[PBE0-D3(BJ)] gaseous ScCl2I: electric dipole moment = 0.06 D, energy of the highest occupied molecular orbital = -8.07 eV, theoretical HOMO-LUMO energy gap = 4.84 eV, ZPE = 8.2 kJ mol⁻¹, S°_298 = 356 J/(mol K), harmonic frequency of the mode with the highest IR intensity = 480 cm⁻¹
[scalar-relativistic r2SCAN] free pair of neutral molybdenum and hafnium atoms, lowest electronic state found, positive when Hf carries the partial positive charge: dipole moment function μ(R) at R = 1.4 Å = 0.34 D, dipole moment function μ(R) at R = 1.5 Å = 0.71 D, dipole moment function μ(R) at R = 1.6 Å = -0.80 D, dipole moment function μ(R) at R = 1.8 Å = -0.61 D, dipole moment function μ(R) at R = 2 Å = -0.75 D, dipole moment function μ(R) at R = 2.2 Å = -0.05 D
[PBE0-D3(BJ)] gaseous NiCp2: dipole moment μ = 0.00 D, HOMO level = -5.26 eV, theoretical HOMO–LUMO energy gap = 4.28 eV, zero-point energy = 439.7 kJ mol⁻¹, absolute entropy at 298 K and standard pressure = 398 J/(mol K)
[PBE0-D3(BJ)] gaseous PbBr (remark: spin-orbit coupling is treated only roughly): electric dipole moment = 3.36 D, energy of the highest occupied molecular orbital = -4.86 eV, theoretical HOMO-LUMO energy gap = 1.74 eV, ZPE = 1.3 kJ mol⁻¹, S°_298 = 273 J/(mol K), harmonic frequency of the mode with the highest IR intensity = 211 cm⁻¹
[ωB97M-V without VV10//ωB97X-D3(BJ)] gaseous BH2(vinyl), name: vinylborane: μ = 1.25 D
[PBE0-D3(BJ)] gaseous NiCp(NO): dipole moment μ = 1.37 D, HOMO level = -6.61 eV, theoretical HOMO–LUMO energy gap = 5.02 eV, zero-point energy = 242.4 kJ mol⁻¹, absolute entropy at 298 K and standard pressure = 339 J/(mol K)
[scalar-relativistic r2SCAN] free pair of neutral germanium and arsenic atoms, lowest electronic state found, positive when As carries the partial positive charge: dipole moment function μ(R) at R = 0.6 Å = 0.23 D, dipole moment function μ(R) at R = 0.7 Å = 0.17 D, dipole moment function μ(R) at R = 0.8 Å = 0.23 D, dipole moment function μ(R) at R = 0.9 Å = 0.28 D, dipole moment function μ(R) at R = 1 Å = 0.24 D, dipole moment function μ(R) at R = 1.1 Å = 0.14 D
[PBE0-D3(BJ)] gaseous Nb(OiPr)5: electric dipole moment = 0.69 D, energy of the highest occupied molecular orbital = -7.43 eV, theoretical HOMO-LUMO energy gap = 6.61 eV, ZPE = 1289.0 kJ mol⁻¹, S°_298 = 805 J/(mol K), harmonic frequency of the mode with the highest IR intensity = 1023 cm⁻¹
[scalar-relativistic r2SCAN] an isolated pair of neutral Ge and Rh atoms, lowest electronic state found, positive if the Rh end is positive: dipole moment function μ(R) at R = 0.3 Å = -2.46 D, dipole moment function μ(R) at R = 0.35 Å = -0.55 D, dipole moment function μ(R) at R = 0.4 Å = 0.05 D, dipole moment function μ(R) at R = 0.45 Å = 1.95 D, dipole moment function μ(R) at R = 0.5 Å = -1.17 D, dipole moment function μ(R) at R = 0.6 Å = -2.15 D
[ωB97M-V without VV10//ωB97X-D3(BJ)] gaseous GaMe(OH)2, name: dihydroxo(methyl)gallium: μ = 2.36 D
[ωB97M-V without VV10//ωB97X-D3(BJ)] gaseous SiCl3(Me-amd), name: trichloro(N,N'-dimethylacetamidinato)silane: μ = 7.36 D
[ωB97M-V without VV10//ωB97X-D3(BJ)] gaseous NiF(OH), name: fluoro(hydroxo)nickel: μ = 2.30 D
[ωB97X-D3(BJ)] gaseous RuH(CH3O)(dmbd)(CO)2, dmbd: 2,3-dimethylbutadiene (remark: a species has a lower, rearranged form): dipole moment μ = 4.62 D
[scalar-relativistic r2SCAN] free pair of neutral carbon and lanthanum atoms, lowest electronic state found, positive when La carries the partial positive charge: dipole moment function μ(R) at R = 0.15 Å = 2.72 D, dipole moment function μ(R) at R = 0.2 Å = 2.53 D, dipole moment function μ(R) at R = 0.25 Å = 2.15 D, dipole moment function μ(R) at R = 0.3 Å = 4.97 D, dipole moment function μ(R) at R = 0.35 Å = 4.14 D, dipole moment function μ(R) at R = 0.4 Å = 0.30 D
[PBE0-D3(BJ)] gaseous Ru(allyl)2(cod), cod: 1,5-cyclooctadiene: electric dipole moment = 0.20 D, energy of the highest occupied molecular orbital = -6.08 eV, theoretical HOMO-LUMO energy gap = 5.86 eV, ZPE = 861.6 kJ mol⁻¹, S°_298 = 477 J/(mol K), harmonic frequency of the mode with the highest IR intensity = 3009 cm⁻¹
[scalar-relativistic r2SCAN] an isolated pair of neutral Kr and Cd atoms, lowest electronic state found, positive if the Cd end is positive: dipole moment function μ(R) at R = 1.3 Å = -3.97 D, dipole moment function μ(R) at R = 1.4 Å = -4.27 D, dipole moment function μ(R) at R = 1.5 Å = -4.50 D, dipole moment function μ(R) at R = 1.6 Å = -4.63 D, dipole moment function μ(R) at R = 1.8 Å = -4.59 D, dipole moment function μ(R) at R = 2 Å = -4.22 D
[ωB97M-V without VV10//ωB97X-D3(BJ)] gaseous Se(vinyl)Cl, name: chloro(vinyl)selenium: μ = 1.68 D
[ωB97M-V without VV10//ωB97X-D3(BJ)] gaseous GaCl(OEt), name: chloro(ethoxo)gallium: μ = 3.18 D
[rev-vdW-DF2] gaseous V(NMe2)4, from the crystal with space group P-1, 4 formula units per primitive cell: dipole moment μ = 1.37 D, smallest harmonic vibrational wavenumber ν̃_min = 36 cm⁻¹, average V-N bond distance = 1.876 Å
[ωB97M-V without VV10//ωB97X-D3(BJ)] gaseous B(SH)2, name: bis(sulfanyl)boron: μ = 0.87 D
[PBE0-D3(BJ)] gaseous CH3CCH: dipole moment μ = 0.85 D, HOMO level = -7.73 eV, theoretical HOMO–LUMO energy gap = 7.61 eV, zero-point energy = 146.5 kJ mol⁻¹, absolute entropy at 298 K and standard pressure = 247 J/(mol K)
[PBE0-D3(BJ)] gaseous AlF3(NHMe2): electric dipole moment = 6.37 D, energy of the highest occupied molecular orbital = -9.85 eV, theoretical HOMO-LUMO energy gap = 9.16 eV, ZPE = 274.1 kJ mol⁻¹, S°_298 = 391 J/(mol K), harmonic frequency of the mode with the highest IR intensity = 867 cm⁻¹
[ωB97M-V without VV10//ωB97X-D3(BJ)] gaseous Pd(hfac), name: (hexafluoroacetylacetonato)palladium: μ = 3.37 D
[ωB97X-D3(BJ)] gaseous RuH2(CH2CHCHCH2)(CO)2 (remark: a species has a lower, rearranged form): dipole moment μ = 3.32 D